Calculated properties

compound & symmetry & case & theory & remark & lowest principal value of the elastic dipole tensor for q = -2, E$_F$ = E$_{VBM}$ (positive = expansive) [eV] & intermediate principal value of the force dipole tensor (elastic dipole, positive for dilation of the crystal) in the -2 charge state, E$_F$ at the valence band top [eV] & P$_1$ in the -2 charge state for E$_F$ = E$_v$ (elastic dipole principal values ordered P$_1$ ≥ P$_2$ ≥ P$_3$, positive for dilatation of the crystal) [eV] \\
\hline
InGaZnO4 & P2/m & vacancy of Zn, with its cations ordered, in its lowest form at each charge & r²SCAN & not checked against measurements & -7.8 & 1.0 & 2.9 \\